1. [Sr(C₆H₅O₇)(H₂O)₅]⁻ in aqueous solution, dodecahedral, singlet, ligand bound by 1 alcohol OH and 2 carboxyl O, protonated at coordinated alcohol O; ligand, in any protonation state: citrate: ωB97M-V/SMD//B3LYP-D4 with no outer waters Sr IAO atomic charge 1.77 e, intrinsic atomic orbital charge on the citrate ligand -2.89 e, average IAO charge per water ligand 0.02 e, partial charge on the most positive H atom from intrinsic atomic orbital analysis 0.424 e
2. pristine Mo(110), Si atom (bonded to H and 3 Cl) of intact adsorbed SiHCl3, coverage 0.89 per nm²: RPBE ΔSCF on r2SCAN+rVV10 geometries (remark: not checked against measurements; at best metastable, as a reacted form is lower) shift in silicon 2p3/2 binding energy, after addition of the substrate's work function before adsorption, from that of silicon bonded to H and 3 Cl in SiHCl₃ vapour -2.07 eV
3. gas-phase reaction MoO2Br2 + SiH4 → MoO2HBr + SiH3Br: CCSD(T)//PBE0-D3(BJ) (remark: not checked against measurements) ΔH_rxn at 298 K 55.1 kJ/mol
4. amorphous InGaZnO₄ quenched at 270 K/ps, O atom (neighbours Zn at 1.96 Å (which has 4 O), Zn at 1.98 Å (5 O), In at 2.08 Å (4 O), Zn at 2.13 Å (4 O); 3.28 Å from the defect) at an O vacancy (charge +1; the missing O was bonded to 2 In and 1 Ga; nearest metals In at 1.1 Å, In at 2.4 Å, Ga at 2.9 Å, Ga at 3.3 Å and Zn at 3.7 Å): HSE06 on r2SCAN geometries (remark: a learned potential made the glass; the structure isn't a minimum in HSE06; this form is never the stable one in HSE06) N_s↑ − N_s↓ in the atom's PAW sphere 0.006 electrons, p-electron spin moment of the atom within its PAW sphere 0.066 electrons
5. amorphous Si3N4 with 4.3 NH2 and 4.3 NH per nm², H2 adsorbed on a full inhibitor layer of acetylacetone (enol) (bound by Hacac + NH2* → C5H7O2* + NH3; 3.4 per nm²), 1.16 nm² cell, gas at 10 Pa: transition-state theory on rev-vdW-DF2//r2SCAN+rVV10 (remark: r2SCAN+rVV10 missed its lab check on layers' densities and losses; one patch of a glass that a learned potential made; the slab has a lower form) log₁₀ of the equilibrium fractional surface coverage of the undissociated molecule at 250 °C, reactions excluded -7.7
6. gas-phase reaction Sr(OtBu)2 → Sr(OtBu) + OtBu: r2SCAN-D4//PBE0-D3(BJ) (remark: not checked against measurements) BDE_298 367.4 kJ/mol
7. alpha-gallium(III) nitride, B–B defect pair (B_{Ga}–B_{Ga}), charge +1, spin 1/2, about C1 symmetry: r2SCAN on HSE06 geometries total spin population on the B atoms -0.02 electrons, total spin population on the Ga atoms 0.00 electrons, total spin population on the N atoms 1.02 electrons
8. vitreous Si₄O₅N₂, one CO molecule, at one cell's bottleneck, in a ring of 6 Si, 1 N and 5 O atoms, centred 1.98 Å from the nearest atom of the undisturbed glass, closest contact C to O 2.39 Å, at the transition state: r2SCAN+rVV10 (remark: a learned potential made the glass; for the intact gas, which may also react with the glass) highest harmonic vibrational wavenumber of the guest in the rigid glass 2090 cm-1, 2nd highest harmonic frequency from the guest-only partial Hessian 390 cm-1, ω_harm of the guest (3rd highest mode, fixed host) 320 cm-1, 4th highest harmonic eigenfrequency of the guest with the glass immobilised 260 cm-1, 5th highest harmonic eigenfrequency of the guest with the glass immobilised 210 cm-1
9. ruthenium metal(30-34) surface [P6₃/mmc, No. 194], unreconstructed, terrace ending in a close pair of planes, vicinal to (10-11), lowest-energy edge termination in PBEsol, whose least coordinated atom is Ru with 7 neighbours: r2SCAN+rVV10 on rescaled PBEsol geometries (remark: not checked against measurements) E_surf 3.63 J/m^2
10. tetragonal perovskite barium titanium oxide, Hf at the Ti position (Hf_{Ti}): DD-RSH-CAM (remark: the perfect host is probably unstable at 0 K; this charge state isn't settled) r_min(Hf–O), charge state q = +1 2.01 Å, Hf displacement from the ideal lattice site, charge state +1 0.09 Å, r_min(Hf–O), charge state q = 0 2.01 Å, Hf displacement from the ideal lattice site, charge state 0 0.08 Å
11. perovskite SrHfO₃ with 2 substitutional Nb_Hf and 1 V_Sr in 8 formula units, lowest arrangement found, stress-free, space group P1, pseudocubic axes a ≤ b ≤ c, single domain at 0 K and fixed strain: LDA (remark: not checked against measurements; the cell is polar, so this may be a frozen ferroelectric's response) secant permittivity along b between ±1 MV/cm 40.4, P_ind along b (E = 1 MV/cm, stiffer sense) 3.47 μC/cm², energy stored per unit volume in a 1 MV/cm field along the stiffer of the ±b directions 1.73 J/cm³, P(1 MV/cm) − P(0) along the softer sense of b 3.51 μC/cm², W_st (1 MV/cm, E ∥ b, softer sense) 1.76 J/cm³
12. an isolated pair of neutral Nb and Ir atoms, lowest electronic state found, spin-unrestricted: scalar-relativistic LDA (remark: unlike r2SCAN's) excess of α over β electrons at an interatomic distance of 0.35 Å 2, excess of α over β electrons at an interatomic distance of 0.6 Å 2, excess of α over β electrons at an interatomic distance of 1.2 Å 2
13. amorphous SiO₂ with a surface OH density of 4.1 nm⁻², O atom (in O2S; bonded to S) of reacted SO2 (inserted into a surface Si-O bond), coverage 0.69 per nm²: HSE06 ΔSCF on r2SCAN+rVV10 geometries (remark: its lab check passed, but had no case like this; one small patch, and a learned potential made the glass; the surface is metastable, as it has a lower form; other products may be lower) O 1s binding energy (referenced to the vacuum level of the adsorbate-free surface, calibrated to one measured line) 538.18 eV, O 1s chemical shift referenced to the substrate's own O 1s line 0.01 eV
14. zinc-blende ZnSe, Ti at the Zn position (Ti_{Zn}): r²SCAN QTAIM charge of the Ti atom with the defect in the +2 charge state 1.73 e, QTAIM charge of the Ti atom with the defect in the +1 charge state 1.60 e, QTAIM charge of the Ti atom with the defect in the 0 charge state 1.35 e
15. Nb5 Sb4 [I4/m, No. 87], r2SCAN structure: LAK ballistic-limit conductance per cross-sectional area, current crossing the (001) plane 0.331 ×10¹⁵ S/m², ballistic-limit conductance per cross-sectional area, current crossing the (100) plane 0.278 ×10¹⁵ S/m², ballistic-limit conductance per cross-sectional area, current crossing the (110) plane 0.257 ×10¹⁵ S/m², ballistic-limit conductance per cross-sectional area, current crossing the (101) plane 0.326 ×10¹⁵ S/m², ballistic-limit conductance per cross-sectional area, current crossing the (111) plane 0.322 ×10¹⁵ S/m²
16. an isolated pair of neutral C and N atoms, lowest electronic state found: scalar-relativistic r2SCAN energy spacing of the two most stable electronic configurations identified at an interatomic distance of 0.05 Å 0.78 eV, energy spacing of the two most stable electronic configurations identified at an interatomic distance of 0.1 Å 0.98 eV, energy spacing of the two most stable electronic configurations identified at an interatomic distance of 0.25 Å 0.88 eV, energy spacing of the two most stable electronic configurations identified at an interatomic distance of 0.3 Å 0.73 eV, energy spacing of the two most stable electronic configurations identified at an interatomic distance of 0.35 Å 0.66 eV, energy spacing of the two most stable electronic configurations identified at an interatomic distance of 0.4 Å 0.76 eV
17. amorphous VN (a-VN), without spin, neighbours within 0.45 Å of the summed covalent radii: r²SCAN (remark: a learned potential made the glass) average number of V neighbors per N atom 4.97, average number of N neighbors per V atom 4.97, mean number of V neighbours of V 9.50
18. removal of one bromine atom from an isolated TeO₂Br₂ molecule to leave TeO₂Br: CCSD(T)//ωB97X-D3(BJ) (remark: not checked against measurements) ΔE_diss(0 K) 1.77 eV
19. the aqueous conversion of [Sr(NH2OH)(H2O)7]²⁺ (dodecahedral, singlet, ligand bound by 1 amine N, protonated at O on N) to [Sr(NH2OH)(H2O)6]²⁺ (capped octahedral, singlet, ligand bound by 1 amine N, protonated at O on N), balanced by liquid water; ligand, in any protonation state: hydroxylamine: ωB97M-V/SMD//B3LYP-D4 with no outer waters (remark: not checked against measurements) standard-state Gibbs free energy change (25 °C) 17.2 kJ/mol
20. vacuum-separated HfO₂ (100) slab containing 8 cation planes and constructed from the tetragonal structure (space group P42/nmc), indexed on a 3.6 × 3.6 × 5.2 Å cell, 1×2 cell, bare: r2SCAN+rVV10 (remark: this method missed its lab check; it may have no barrier to the lower form; only metastable) Δd_7,8/d_bulk (cation layers counted from the higher-vacuum-level face) -23.3 %
21. a-InGaO (In:Ga = 1:1), O atom (bonded to 2 In and 1 Ga; 3.49 Å from the defect) at an O vacancy holding two H (charge +2; as one H on metal and a hydroxyl; the missing O was bonded to 1 In and 2 Ga; nearest metals In at 2.0 Å, Ga at 2.2 Å, Ga at 2.2 Å, Ga at 3.2 Å and In at 3.3 Å): HSE06 on r2SCAN geometries (remark: such values missed their lab check; a learned potential made the glass; the structure isn't a minimum in HSE06) electric quadrupole coupling constant C_Q of the O-17 nucleus 5.60 MHz
22. hydroxylated (0001) surface of α-Al₂O₃ at a bridging OH coverage of 15.3 nm⁻², band of the O-H stretch of OH bonded to two Al (the lower in wavenumber of 2 such; one mode per cell) at the reacting site before the step O-H* + SiH3(NSi2H6) → O-SiH3* + disilazane, 1.4 nm² cell: r2SCAN+rVV10 (remark: such values missed their lab check in r2SCAN+rVV10) harmonic frequency 3806 cm-1, anharmonicity-corrected wavenumber (Morse model) 3619 cm-1, ν̃_harm with H replaced by ²H 2769 cm-1
23. Si2N2O [Cmc21], O on N's site, charge 0, spin 1/2, about C1 symmetry, nucleus: O with 2 Si at 1.63 Å, part of the defect, 2.9 Å from the atom with the most spin: r2SCAN on HSE06 geometries (remark: this charge is never the stable one) e²qQ/h for ¹⁷O -5.00 MHz, atomic spin population (Voronoi partitioning) 0.000 electrons
24. Al3 Ni2 [P-3m1, No. 164], Ni_Al–V_Al defect complex: RPBE + transition-state theory with r2SCAN vibrations (remark: the same calculation in r2SCAN missed its lab check on diffusion in compounds; its lowest form is Ni vacancy plus 2 × Ni on Al's site; a lower path may exist) log10 of the defect diffusivity in the basal plane in cm²/s at 300 °C -13.8
25. bixbyite In2O3 [Ia-3], Ca on In's site, charge 0, spin 1/2, on the In site with 6 O at a mean 2.18 Å, about C1 symmetry, nucleus: Ca with 6 O at 2.27 to 2.42 Å, part of the defect, 2.42 Å from the atom with the most spin: HSE06 (remark: a lower, rearranged state exists; the isotropic part lacks core polarization) isotropic ⁴³Ca hyperfine coupling a 1.83 MHz, axial ⁴³Ca hyperfine coupling b (A∥ = a + 2b) -0.27 MHz
26. reaction 13/15 Al3Ta(s) + TaCl5(g) → 14/15 Ta2Al(s) + 5/6 [AlCl3]2(g): rev-vdW-DF2 (remark: this method missed its lab check, putting depositions too far uphill) electronic reaction energy ΔE_r -1.66 eV, reaction free energy at 200 °C with each gas at 1 bar -1.58 eV, reaction free energy at 300 °C with each gas at 1 bar -1.57 eV, reaction free energy at 400 °C with each gas at 1 bar -1.56 eV
27. the gas-phase dissociation ZrCl2Br2 → ZrCl2Br + Br: B2GP-PLYP-D3(BJ)//ωB97X-D3(BJ) (remark: not checked against measurements) ΔE_diss(0 K) 4.31 eV
28. acid hydrolysis of the Hf–O bond in the HfO₂ cluster model Hf(OH)₃-OHf(OH)₃ by aqueous H₃O⁺, 1 further explicit water, etchant at 1 mol/L, hydrolysis: PBE0-D3(BJ)/SMD//B3LYP-D4 (remark: this method missed its lab check; the change with temperature is unreliable; the metal has fewer neighbors than in many solids, so may react far more easily than its film; the metal may hold too few waters; with so few waters the separated reactants lie too high, so the etchant seems too reactive; ωB97M-V's barriers on metals are below measured ones; forms with a further bridge, which can be much lower, were left out) log10 of the pseudo-first-order Eyring rate constant per bond in s⁻¹ at 80 °C and 1 mol/L etchant 4.7, log10 of the pseudo-first-order Eyring rate constant per bond in s⁻¹ at 160 °C and 1 mol/L etchant 6.1
29. [TeF₄(H₂O)] (solvent: water), square pyramidal, singlet: ωB97M-V/SMD//B3LYP-D4 with 12 explicit outer waters combined IAO charge of all outer-sphere H2O molecules 0.15 e
30. amorphous indium gallium zinc oxide with an atomic ratio of In:Ga:Zn = 1:1:2, In atom (bonded to 5 O; 3.32 Å from the defect) at an O vacancy (charge +2; the missing O was bonded to 1 In and 3 Zn; nearest metals Zn at 2.0 Å, Zn at 2.0 Å, Zn at 2.3 Å, In at 2.4 Å and In at 3.3 Å): r²SCAN (remark: such values missed their lab check, which had only other elements; a learned potential made the glass; includes a lasting rearrangement of the glass; the sign means little, as η is near 1) C_Q (e²qQ/h) of ¹¹⁵In -182 MHz, η_Q 0.94
31. pristine Cu(100), ordered monolayer of the carboxylic acid C13H26O2 (R-COOH → RCOO* + ½ H2, R = dodecyl): rev-vdW-DF2 (remark: this kind of calculation missed its lab check) molecular areal density of lowest energy per molecule (candidates 3.94, 4.51 and 5.26) 4.51 molecules/nm²
32. the reaction AlH3Br* → AlH2Br* + H* on Al/Sc-terminated Al3Sc(111): rev-vdW-DF2 (remark: the saddle has no imaginary mode on a rigid slab; the saddle is mainly another motion than the bond's breaking) Al-H bond length in the transition state (breaking bond) 1.80 Å, Bader charge on the adsorbate in the transition state (net) -1.13 e, ZPVE correction to the forward barrier height -0.01 eV